DFT (r2SCAN) gives an O atom (bonded to 3 In and 1 Zn; 3.86 Å from the defect) at interstitial H (charge +1; as a hydroxyl; nearest metals Ga at 2.4 Å, Zn at 2.5 Å, In at 2.6 Å, In at 3.1 Å and Zn at 3.1 Å) in amorphous InGaZnO4 generated with a cooling rate of 3 K/ps (remark: not checked against measurements; a learned potential made the glass; without the cell's charged background, about 0.2 eV higher per unit of positive charge; with the core hole its sign may differ) an initial-state contribution to the O 1s binding energy shift from the average over O atoms in the defect-free film of -0.24 eV and an initial-state O 1s core-level shift (CLS) from the same atom's binding energy in the pristine structure of 0.18 eV. DFT (r2SCAN) predicts that an O atom (bonded to 4 In; 3.72 Å from the defect) at two interstitial H from a split H2 (charge 0; as one H on metal and a hydroxyl; the metals nearest to either H are Zn at 1.6 Å, Zn at 1.7 Å, In at 2.6 Å, Zn at 2.6 Å and In at 2.6 Å) in amorphous indium zinc oxide with an atomic In:Zn ratio of 2:1 (remark: not checked against measurements; a learned potential made the glass; with the core hole its sign may differ) has an initial-state contribution to the O 1s binding energy shift from the average over O atoms in the defect-free film of 0.10 eV and an initial-state O 1s core-level shift (CLS) from the same atom's binding energy in the pristine structure of 0.12 eV. DFT (r2SCAN) predicts that an O atom (bonded to 2 In and 1 Ga; 3.26 Å from the defect) at an O vacancy (charge +2; the missing O was bonded to 2 In and 2 Ga; nearest metals Ga at 2.2 Å, In at 2.4 Å, In at 2.5 Å, Ga at 3.0 Å and Ga at 3.3 Å) in amorphous In-Ga-Zn-O (In:Ga:Zn = 2:3:1) (remark: not checked against measurements; a learned potential made the glass; without the cell's charged background, about 0.2 eV higher per unit of positive charge; with the core hole its sign may differ) has an initial-state contribution to the O 1s binding energy shift from the average over O atoms in the defect-free film of -0.23 eV and an initial-state O 1s core-level shift (CLS) from the same atom's binding energy in the pristine structure of -0.01 eV. DFT (r2SCAN) predicts that an O atom (bonded to 3 In; 2.99 Å from the defect) at an O vacancy holding one H (charge -1; as H on metal; the missing O was bonded to 2 In and 1 Ga; nearest metals In at 1.9 Å, In at 2.0 Å, Ga at 2.8 Å, In at 3.4 Å and In at 3.4 Å) in amorphous indium gallium oxide with an atomic In:Ga ratio of 2:1 (remark: not checked against measurements; a learned potential made the glass; it may ionize in a larger cell; metals trap two of the electrons, and in HSE06 such forms are almost never as stable as charge +1; includes a lasting rearrangement of the glass; without the cell's charged background, about 0.2 eV higher per unit of positive charge; with the core hole its sign may differ) has an initial-state contribution to the O 1s binding energy shift from the average over O atoms in the defect-free film of -0.39 eV and an initial-state O 1s core-level shift (CLS) from the same atom's binding energy in the pristine structure of 0.00 eV.